[transition-state theory on optB88-vdW//r2SCAN+rVV10] amorphous HfO2 with 6.7×10¹⁴ OH/cm², reaction O-H* + Hf(NMe2)4 → O-Hf(NMe2)3* + HNMe2 (Hf(NMe2)4 = tetrakis(dimethylamido)hafnium) at a full inhibitor layer of CF3C2H4SH (bound by CF3C2H4SH + OH* → C3H4SF3* + H2O; 3.3 per nm²), less one molecule per cell,, 1.19 nm² cell, gas at 10 Pa (remark: not checked against measurements; from a constrained structure, not a true saddle; one patch of a glass that a learned potential made; with estimated vibrations): log10 of the reverse rate constant in s⁻¹ at 250 °C = 7.3
[transition-state theory on optB88-vdW//r2SCAN+rVV10] clean TiN(100), bis(ethylcyclopentadienyl)ruthenium adsorbed on a full inhibitor layer of diethyl sulfide (bound by Et2S → C2H5S* + C2H5*; 2.2 per nm²), less one molecule per cell,, 1.78 nm² cell (remark: not checked against measurements; with estimated vibrations): kB T² d ln k_des/dT for molecular desorption at 250 °C = 1.22 eV, log10 of the rate coefficient for molecular desorption in s⁻¹ at 150 °C = 3.6, log10 of the rate coefficient for molecular desorption in s⁻¹ at 250 °C = 6.4, log10 of the rate coefficient for molecular desorption in s⁻¹ at 350 °C = 8.3
[transition-state theory on optB88-vdW//r2SCAN+rVV10] dried a-SiO2 substrate with strained Si exposed at the surface and free OH at 1.4 groups/nm², bis(ethylbenzene)molybdenum adsorbed, 1.45 nm² cell, gas at 10 Pa (remark: not checked against measurements; one patch of a glass that a learned potential made; the slab has a lower form): log₁₀ of the equilibrium fractional surface coverage of the undissociated molecule at 250 °C, reactions excluded = -3.3
[transition-state theory on r2SCAN+rVV10] Ru(0001) with a (2×2) overlayer of 0.25 ML O in hcp hollow sites, HfCl4 adsorbed on a full inhibitor layer of aniline (bound by aniline → C6H6N* + ½ H2; 4.0 per nm²), less one molecule per cell,, 1.76 nm² cell, gas at 10 Pa (remark: not checked against measurements; with estimated vibrations): log₁₀ of the equilibrium fractional surface coverage of the undissociated molecule at 250 °C, reactions excluded = 0.0
[transition-state theory on r2SCAN+rVV10] clean Cu(110), reaction Ru(tmm)(CO)3 → C7H5O3Ru* + H* (by C-H scission; Ru(tmm)(CO)3 = tricarbonyl(trimethylenemethane)ruthenium), 1.08 nm² cell, gas at 10 Pa (remark: this method missed its lab check on sticking probabilities; a higher saddle may lie on the way; assumes that the H is carried off; the adsorbed molecule has a nearly broken bond; with estimated vibrations): log10(r_net / s⁻¹) per site at 150 °C, competing reactions neglected = 0.8, log10(r_net / s⁻¹) per site at 250 °C, competing reactions neglected = 3.2, log10(r_net / s⁻¹) per site at 350 °C, competing reactions neglected = 4.1, log10(r_net / s⁻¹) per site at 450 °C, competing reactions neglected = 4.1
[ωB97M-V//r2SCAN+rVV10] Si0.5Ge0.5(100), with OH on each dimer's Si and H on its Ge, on alternate sides of the row, reaction Ge-H* + Ru(EtCp)2 → Ge-Ru(EtCp)* + EtCpH (Ru(EtCp)2 = bis(ethylcyclopentadienyl)ruthenium) at a full inhibitor layer of (dimethylamino)trimethylsilane (bound by SiMe3(NMe2) + H* → SiC3H9* + C2H7N; 3.3 per nm²), 1.22 nm² cell (remark: not checked against measurements; a structure isn't fully relaxed; from a constrained structure, not a true saddle; one random arrangement of the alloy): energy of the transition state with respect to the separated reactants = 6.02 eV, activation barrier relative to the adsorbed state = 6.67 eV
[r2SCAN+rVV10] GaN(0001) with three OH and one H2O per four surface Ga atoms, inhibitor layer of butanethiol (bound by BuSH + OH* → C4H9S* + H2O), 1.05 nm² cell (remark: this method missed its lab check on layers' densities and losses; the slab has a lower form; this layer may not form): coverage-dependent reaction energy per added molecule (0 to 1 molecules per nm²) = -0.27 eV
[HSE06-D3(BJ)//r2SCAN+rVV10] Ge(100)-(2×1) with two H per dimer, one on each dimer atom, reaction Ge-H* + MoOCl4 → Ge-MoOCl3* + HCl, 1.28 nm² cell (remark: r2SCAN+rVV10 missed its lab check on barriers; its electronic state is in doubt; the path was followed in a higher electronic state): energy of the transition state with respect to the separated reactants = -0.27 eV
[transition-state theory on r2SCAN+rVV10] (110) face of tungsten with a half monolayer of atomic oxygen adsorbed in threefold hollow positions (2×1 periodicity), reaction [C4H9S]* + Hf(NMe2)4 → NMe2* + [C4H9S]Hf(NMe2)3 (Hf(NMe2)4 = tetrakis(dimethylamido)hafnium) at a full inhibitor layer of butanethiol (bound by BuSH → C4H9S* + ½ H2; 5.3 per nm²), 1.70 nm² cell, gas at 10 Pa (remark: not checked against measurements; an inhibitor lifts off the surface, over an unknown barrier; from a constrained structure, not a true saddle; the final products' energy is unknown; with estimated vibrations): log10(r_net / s⁻¹) per site at 150 °C, competing reactions neglected = -74.5, log10(r_net / s⁻¹) per site at 250 °C, competing reactions neglected = -61.6, log10(r_net / s⁻¹) per site at 350 °C, competing reactions neglected = -52.9
[transition-state theory on r2SCAN+rVV10] NiSi(010) without adsorbates, in the Pnma convention that takes b as the shortest axis, reaction C5H14NSi* → CH2* + C4H12NSi* at a full inhibitor layer of (dimethylamino)trimethylsilane (bound by SiMe3(NMe2) → SiC5H14N* + ½ H2; 0.9 per nm²), 1.13 nm² cell (remark: this method missed its lab check on layers' densities and losses; faster ways of decomposing weren't searched; the product can fall back, so it assumes a further step that takes 1 s; the products may lie far above their lowest places; the slab has a lower form; with estimated vibrations): log10(r_net / s⁻¹) per site at 150 °C, competing reactions neglected = -12.7, log10(r_net / s⁻¹) per site at 250 °C, competing reactions neglected = -10.3, log10(r_net / s⁻¹) per site at 350 °C, competing reactions neglected = -8.7, log10(r_net / s⁻¹) per site at 450 °C, competing reactions neglected = -7.5
[optB88-vdW//r2SCAN+rVV10] disordered RuO2 on Ru(0001) with an OH density of 3.8 nm⁻² (ruthenium native-oxide model), reaction HfCp2Cl2 → Hf(C5H5)Cl2* + C5H5* (with further changes of bonds; HfCp2Cl2 = dichlorobis(cyclopentadienyl)hafnium), 1.57 nm² cell (remark: not checked against measurements; its electronic state is in doubt; one patch of a glass that a learned potential made; other bonds change too): adsorbed-product state energy with respect to the isolated reactants = -1.77 eV
[HSE06-D3(BJ)//r2SCAN+rVV10] amorphous MoO3 with 4.1 OH per nm² (a model of molybdenum's native oxide), carrying the product of Mo(cht)(CO)3 → Mo(cht)(CO)2* + CO, reaction Mo(cht)(CO)2* + H2 → Mo(cht)(CO)(H2)* + CO, 1.46 nm² cell (remark: not checked against measurements; from a constrained structure, not a true saddle; one patch of a glass that a learned potential made; the precursor's own reaction is doubtful): energy of the transition state with respect to the separated reactants = 0.45 eV